DFT results

tetragonal Cu-Ni-Sn compound Cu2NiSn (P4/mmm, tetragonal) / HISS / minimum optical phonon frequency ω_min at the Γ point (imaginary modes negative): 121.0 cm⁻¹
Sc2GeTe4 (Fd-3m) / GAM / bulk modulus B: 34 GPa
CdMgO2 (Cmc21) / PBEsol / atomic volume: 13.0 Å^3/atom
K3NaAg2SbBi (Pm), Pm order with 48% unlike pairs / MN12-SX (remark: doubtful: a label or description may not fit the structure that was computed) / computed bandgap energy: 1.34 eV
tetragonal La-Fe-Ir-Ga compound LaFeIrGa2 (I-4m2, tetragonal) / vdW-DF-cx / total magnetic moment per atom: 0.44 Bohr magnetons per atom
monoclinic SrN6 (strontium nitride) (P21/m, monoclinic), +1% uniaxial strain along [100] / PET-OMAD-S (machine-learned potential) / atomic volume: 14.0 Å^3/atom
InGa4Sb5 (Imm2) / revM06 / computed bandgap energy: 1.71 eV
Sc5RhAg4 (P4/mmm) / PET-OMAD-S (machine-learned potential) / minimum optical phonon frequency ω_min at the Γ point (imaginary modes negative): 49.62 cm⁻¹